Within HSE06, the (11-20) facet of KYS₂ in R-3m, no. 166 (6.1 Å film) is found to have an ionisation energy of 4.8 eV.

P substituting for Se (site 2 of 2) in SnGe4Se2Te3 in Cm (1 in 6) was studied in PBEsol, where its lattice parameter a equals 7.239 Å, its b-axis lattice constant equals 4.090 Å, its lattice parameter c equals 16.89 Å, its ⟨d⟩ from the doped site to its 6 NNs equals 2.662 Å and its volumetric strain based on volume per atom equals -2.174 %.

The (0001) facet of quartz-type germanium oxide (9.5 Å film) was studied in PBE+D3, where its ionisation energy equals 8.2 eV.

Within WC, the (1 0 0) facet of Au₂InSb in P2₁/m, no. 11 (11.2 Å film) (remark: doubtful: it includes the strain energy of another functional's geometry) is found to have a surface energy σ of 0.6 J m⁻².

The (1 0 0) facet of CsTlP₂S₆ in Imm2, no. 44 (7.1 Å film) was studied in PBE, where its ionisation energy equals 5.5 eV.

Within PBE+D3(BJ), CdInAlS₄ in R3m, no. 160 is found to have a volume of 23 Å3/atom.

Within PBE, a Zr_Hf center (site 2 of 3) in HfTaCN in P1, no. 1 (1 in 6) (remark: doubtful: it includes the strain energy of another functional's geometry) is found to have a substitution energy of 0.0 eV.

The (11-20) facet of TiSi₃C₄ in P3m1, no. 156 (7.8 Å film) was studied in HSE06, where its calculated minimum direct energy gap equals 1.636 eV.

The (11-20) facet of MgCdAsCl in P3m1, no. 156 (4.4 Å film) was studied in HSE06, where its E_vac − E_CBM equals 3.7 eV.

SnSiGe2 in P-4m2 was studied in MS2, where its volume equals 25 Å3/atom.

Cl substituting for Se in HfZrS2Se2 in P-3m1 (1 in 8) was studied in rVV10 (remark: doubtful: it includes the strain energy of another functional's geometry), where its substitution energy equals -0.7 eV.

Within PBE, ordered Sn₀.₅Ge₀.₁₂₅Si₀.₃₇₅ in Pmm2, no. 25 is found to have a bulk modulus B of 51 GPa.

Within PBE, a Sb_Te center in ordered WSe₁.₅Te₀.₅ in P3m1, no. 156 (1 in 4) (remark: doubtful: it includes the strain energy of another functional's geometry) is found to have a substitution energy of 1.3 eV.

A V_Sc⁰ center (site 1 of 2) in ordered Sc₀.₇₅Al₀.₂₅N in R-3m, no. 166 (32-atom cell) was studied in PBE (remark: doubtful: the moment doesn't fit the electron count, so bands are partly filled on this k-mesh), where its total magnetization of the cell equals 1.472 μ_B and its maximum local spin moment equals 0.228 μ_B.

Within PBEsol, a Zn_In center in InAlO₃ in R3c, no. 161 (1 in 8) is found to have a lattice parameter a of 5.128 Å, a lattice parameter c of 13.33 Å, a ⟨d⟩ from the doped site to its 6 NNs of 2.146 Å and a volumetric strain based on volume per atom of -0.899 %.

Within r²SCAN, a Si_Ge⁰ center (site 1 of 2) in ordered Ge₀.₇₅Si₀.₂₅O₂ in C2, no. 5 (24-atom cell, from the pure elements) (remark: doubtful) is found to have an E_f of -3.8 eV.